First-principles data

Q: What does r2SCAN+rVV10 give for Sn incorporated on the As sublattice in AsNbO₄ (P1̄) (1/6 substitution) (remark: doubtful)?
A: The max. atomic spin moment ms is 0.136 μB.

Task: estimate the hybrid DFT (HSE06) result for ordered Mg₀.₁₂₅Cd₀.₈₇₅Se₀.₇₅Te₀.₂₅ (C2).
Answer: computed largest Eg near the Fermi energy 1.554 eV and computed HOMO-LUMO gap 1.554 eV

Task: estimate the r2SCAN+SOC result for Hf₂Ti₃Ge₄ (P2₁/c) (remark: doubtful: it includes the strain energy of another functional's geometry).
Answer: formation energy per atom -0.82 eV atom⁻¹

Q: What does optB88-vdW give for a neutral missing Ge atom (3-fold site) in a sheet of Ge₂O₃ (30 atoms per supercell) (remark: doubtful)?
A: The ionization potential (IP) is 6.41 eV.

Q: What does rVV10 give for Ti₂NbMoSe₈ (P1)?
A: The mean density of states in a window of roughly ±0.4 eV centred on EF is 0.573 states/eV per atom.

Q: What does optPBE-vdW give for a (101̄0)-oriented surface of Zr₃Ru₂NiGa₃ (P6̄2m) (slab thickness = 6.1 Å) (remark: doubtful: it includes the strain energy of another functional's geometry)?
A: The E_surf is 2.04 J/m2.

Task: estimate the GW (G₀W₀@r2SCAN) result for GaAl2B2N5 (Imm2).
Answer: computed smallest direct gap 4.144 eV

Q: What does r2SCAN+rVV10 give for Pb substituting for In (4-fold site) in a sheet of ZnIn2S4 (1 in 8) (remark: doubtful: the moment doesn't fit the electron count, so bands are partly filled on this k-mesh)?
A: The computed largest Eg near the Fermi energy is 0.940 eV and the computed HOMO-LUMO gap is 0.000 eV.

Task: estimate the HISS result for the (10-10) surface of TaNiSi (P-62m) (5.3 Å film).
Answer: mean density of states in a window of roughly ±0.2 eV centred on EF 0.471 states/eV per atom

Q: What does PET-OMat-S (machine-learned potential) give for ScAuIn (P-62m)?
A: The arithmetic mean of the Voigt and Reuss shear moduli is 41.70 GPa, the isotropic Young's modulus in the Voigt–Reuss–Hill (VRH) scheme is 108.3 GPa, the elastic tensor component C11 is 161.1 GPa, the elastic tensor component C12 is 61.80 GPa, the elastic tensor component C13 is 74.89 GPa and the elastic tensor component C33 is 92.63 GPa.

Task: estimate the mBEEF result for a neutral Ti antisite on the Ir site in Ti₃Ir (Immm) (supercell size: 36 atoms, chemical potential limit: Ti-rich) (remark: doubtful: it includes the strain energy of another functional's geometry).
Answer: defect formation enthalpy ΔHf 0.33 eV

Task: estimate the hybrid DFT (HSE06) result for the neutral O interstitial in Mg₁₄GaSn (P4/mmm) (32 atoms per supercell).
Answer: mean density of states in a window of roughly ±0.4 eV centred on EF 0.339 states/eV per atom